Ca2MgAsSb [Cmc21] / DFT-PBEsol (remark: doubtful) / static dielectric constant ε0: 16.9
SnHf2SiO8 [Cmmm] / DFT-PBEsol / direction-averaged hole mass mh (harmonic mean): 1.877 m_e / GH: 113.5 GPa / polycrystalline Young's modulus (Hill): 291.6 GPa / ν_VRH: 0.285 / aggregate compressional wave velocity VP: 6.947 km/s
Ba2Nb2Se2OF2 [I4/mmm] / DFT-PBEsol / volume: 18.9 Å^3/atom
Co4Al2InGe [Pmmm] / DFT (LDA) / magnetic moment: 0.11 μ_B/atom
Pb5Si2C [P3m1] / DFT-PBEsol / volume: 26.1 Å^3/atom
Sr2Zn3 [P-3m1] / DFT-PBEsol / ρλ product along [001]: 24.71 10⁻¹⁶ Ω m² / ν_VRH: 0.276 / aggregate compressional wave velocity VP: 3.382 km/s / transverse wave speed cT in a polycrystalline solid: 1.882 km/s / elastic-constant Debye temperature TD: 203.9 K
Ir2PtNi [I-4m2], (001) biaxial strain, ε = +1.5% / vdW-DF-cx / near-Fermi-level density of states (DOS, window half-width ≈ 0.2 eV): 1.214 states/eV per atom / Fermi-surface average of vF: 3.304 10⁵ m/s / E_strained − E_unstrained: 8.581 meV atom⁻¹ / direction-averaged in-plane stress σip (positive for tension): 5.959 GPa
RbSnAs [R3m] / MACE-MPA-0 (machine-learned potential) / bulk elastic modulus: 24 GPa
MoRh3Al2 [P4/mmm] / BEEF-vdW / bulk elastic modulus: 211 GPa
Mo2SiGe [Pmmm] / DFT-PBEsol / ν_VRH: 0.352 / aggregate compressional wave velocity VP: 5.916 km/s / transverse wave speed cT in a polycrystalline solid: 2.824 km/s / elastic-constant Debye temperature TD: 386.3 K
SrSe3 [Pc] / rev-vdW-DF2 / effective mass of electrons: 0.14 m_e
LuRu [Pm-3m] / r2SCAN+SOC / E_f: -0.47 eV atom⁻¹
Pd4ZnCuAl2 [Cmmm] / r2SCAN+SOC / E_f: -0.69 eV atom⁻¹
2H-AuAlO2 [P63/mmc] / RPA@r2SCAN / E_f: -2.12 eV atom⁻¹
Hf2TiN2 [R-3m], +3.38% shear strain between [0001] and [1-100] / DFT-PBEsol (remark: without LO-TO splitting) / ω_max(Γ): 522 1/cm
MgZnHgO3 [P2/m] / DFT-PBEsol (remark: doubtful) / direction-averaged hole mass mh (harmonic mean): 1.113 m_e
HfRePtSe6 [P3m1] / r2SCAN+rVV10 / crystal density: 8.301 g/cm³ / nearest-neighbor distance averaged over all atoms: 2.577 angstrom / cell parameter a: 3.702 angstrom / lattice constant c: 17.42 angstrom / ⟨dNN⟩ (Re site, 6-fold coordination): 2.569 angstrom
LuSbO4 [C2/c] / DFT (r2SCAN) (remark: doubtful: two programs disagree under PBEsol) / direction-averaged hole mass mh (harmonic mean): 3.303 m_e
CuPbBi [F-43m] / DFT-PBEsol / lowest ω_opt(Γ) (< 0 if imaginary): 71.15 1/cm
CaLaNi [Cmcm] / hybrid DFT (HSE06) / near-Fermi-level density of states (DOS, window half-width ≈ 0.2 eV): 0.654 states/eV per atom
MoSnPb [Ima2] / mBEEF / volume: 21.3 Å^3/atom
Al5PSb4 [I-4] / PET-OMat-S+D3(BJ) (machine-learned potential) / lowest ω_opt(Γ) (< 0 if imaginary): 81.99 1/cm / lattice thermal conductivity at 300 K, averaged over x, y and z: 25.22 W/(m K) / lattice thermal conductivity perpendicular to the c axis at 300 K: 25.71 W/(m K) / lattice thermal conductivity κL along c at 300 K: 24.26 W/(m K) / directionally averaged lattice thermal conductivity at 300 K without isotope scattering: 25.55 W/(m K)
MgZn3Te3Se [Amm2] / DFT (r2SCAN) / crystal density: 4.999 g/cm³ / nearest-neighbor distance averaged over all atoms: 2.601 angstrom / cell parameter a: 4.306 angstrom / unit-cell parameter b: 8.623 angstrom / lattice constant c: 12.21 angstrom / average distance between Te and its 4 nearest neighbours: 2.673 angstrom
In4N2PSb [P3m1], (0001) biaxial strain, ε = -2% / HSEsol / volume: 20.8 Å^3/atom